Simulation summary

With GGA-PBEsol, we obtain for diffusion of the pair of substitutional Al and a vacancy on Ta sites along the Σ7 (21-30) twin boundary in WC-type TaN (remark: not checked against measurements) a migration barrier (along [0001]) of 3.50 eV and a migration barrier (along [4-510]) of 5.84 eV.
Calculations on Ar interstitial migration in zinc-blende GaAs (F-43m) (path: the lowest for long-range travel, charge 0) with r²SCAN yield a migration barrier of 1.01 eV.
With PBEsol on r2SCAN geometries, we obtain for Sn interstitial migration in tetragonal TiTaN2 (I4_1/amd) (an ordered alloy) (remark: not checked against measurements) a migration barrier (along [100]) of 1.68 eV, a migration barrier (in all three dimensions) of 1.91 eV, a solution energy at the highest saddle (against bulk Sn) of 15.01 eV, an energy of the true interstitial above the lowest form, where it takes a host atom's site of 0.38 eV and a migration barrier as a true interstitial, never resting on a host atom's site of 1.83 eV.
Calculations on vacancy-assisted diffusion of substitutional As on P sites in zinc-blende GaP (F-43m) (path: the lowest for long-range travel, charge -1) with HSE (remark: not checked against measurements) yield a migration barrier of 2.59 eV.
With RPBE, we obtain for diffusion of the interstitial H along the coincidence interface of Si-terminated NiSi2(111) with Ti-terminated TiN(111) (matched at 7:12 surface cells, rotated by 10.9°, TiN strained by -2.8% and -2.8%) (remark: the same calculation in r2SCAN missed its lab check; an idealized interface) a migration barrier (along [-101]) of 1.01 eV, a migration barrier (along [1-21]) of 1.01 eV, a migration barrier in the easiest direction minus the bulk's of 0.83 eV and a migration barrier in the easiest direction minus the bulk's, plus the segregation energy of -0.99 eV.
With RPBE on r2SCAN geometries, we obtain for vacancy-assisted K migration in trigonal Ni2Al3 (P-3m1) (on Ni's site, paired with a vacancy of Ni) (remark: not checked against measurements; an upper bound; activation energies built on it missed their lab check) a migration barrier (within the (001) plane) of 3.00 eV, a upper bound on the migration barrier (in all three dimensions) of 3.55 eV and a top of the highest hop in which the guest moves (above the lowest guest-vacancy pair) of 2.42 eV.
Calculations on vacancy-assisted Y migration in cubic IrAl (Pm-3m) (on Al's site, paired with a vacancy of Al) with RPBE on r2SCAN geometries (remark: not checked against measurements; activation energies built on it missed their lab check) yield a migration barrier (in all three dimensions) of 2.01 eV and a top of the highest hop in which the guest moves (above the lowest guest-vacancy pair) of 2.01 eV.
Calculations on diffusion of the pair of substitutional S and a vacancy on Al sites along the Σ3 (112)[1-10] symmetric tilt grain boundary in CsCl-type RuAl with r²SCAN (remark: not checked against measurements; the defect's lowest form includes an antisite, and might come apart; a lower path may exist) yield a migration barrier (along [1-10]) of 2.64 eV and a migration barrier (along [11-1]) of 3.56 eV.
With RPBE on r2SCAN geometries, we obtain for Ge interstitial migration in hexagonal V2AlC (P6_3/mmc) (remark: not checked against measurements) a migration barrier (within the (001) plane) of 0.16 eV, a upper bound on the migration barrier (in all three dimensions) of 5.21 eV and a solution energy at the highest saddle (against bulk Ge) of 3.61 eV.
With optB86b-vdW on r2SCAN geometries, we obtain for Os migration by the vacancy mechanism in RuTi (Pm-3m) (on Ru's site, paired with a vacancy of Ru) (remark: not checked against measurements; activation energies built on it missed their lab check) a migration barrier (in all three dimensions) of 4.92 eV and a top of the highest hop in which the guest moves (above the lowest guest-vacancy pair) of 4.92 eV.
Calculations on Ga interstitial migration in cubic TaC (Fm-3m) with PBEsol on r2SCAN geometries (remark: not checked against measurements) yield a migration barrier (in all three dimensions) of 2.85 eV, a solution energy at the highest saddle (against bulk Ga) of 11.53 eV, an energy of the true interstitial above the lowest form, where it takes a host atom's site of 0.55 eV and a migration barrier as a true interstitial, never resting on a host atom's site of 2.30 eV.
Calculations on vacancy-assisted Rh migration in hexagonal Ti2AlN (P6_3/mmc) (on Al's site, paired with a vacancy of Al) with RPBE on r2SCAN geometries (remark: not checked against measurements; activation energies built on it missed their lab check) yield a migration barrier (within the (001) plane) of 0.78 eV and a top of the highest hop in which the guest moves (above the lowest guest-vacancy pair) of 0.66 eV.